First-principles data

r2SCAN on r2SCAN+rVV10 geometries gives a free-standing (011) film of 8 cation layers cut from monoclinic (P21/c) HfO2 (with 1 × (O added as a peroxide) on each face per 37 Å² cell) (remark: not checked against measurements) a surface energy (mean of both faces, relative to the crystal and free O2 at 0 K) of 1.81 J m-2, a ΔE vs. bulk m-phase (P21/c) and free O<sub>2</sub> at 0 K of 525.1 meV per cation, an energy to add oxygen from O<sub>2</sub> to the adsorbate-free film as peroxide, per added atom (negative if downhill) of 0.125 eV and a size of the vacuum-level shift from one face to the other of 0.00 eV. LDA on r2SCAN+rVV10 geometries gives a substrate-free Hf<sub>0.5</sub>Zr<sub>0.5</sub>O<sub>2</sub> film with a thickness of 8 cation layers, cut parallel to the (011) plane of the polar Pca21 crystal (polar axis c, Hf and Zr in alternate planes, at +1.5% biaxial strain, with 1 × (OH⁻ added on the positive face and H⁺ added on the negative face) per 39 Å² cell) (remark: not checked against measurements) a surface energy (mean of both faces, relative to the equally strained crystal and free H2O at 0 K) of 1.28 J m-2, an energy relative to the bulk monoclinic (P21/c) phase without strain and free H2O at 0 K of 466.9 meV per cation and an excess energy of the equally strained parent bulk over the zero-strain bulk monoclinic polymorph (P21/c) of 80.7 meV per cation. LDA on r2SCAN+rVV10 geometries predicts that a free-standing (110) film of 4 cation layers cut from polar orthorhombic (Pca21) ZrO2 (polar axis c, bare) (remark: not checked against measurements) has a surface energy (mean of both faces) of 1.65 J m-2, an E − E(bulk monoclinic P21/c) of 994.9 meV per cation, an energy of the parent bulk crystal relative to the bulk monoclinic (P21/c) phase of 40.1 meV per cation and a size of the vacuum-level shift from one face to the other of 0.00 eV.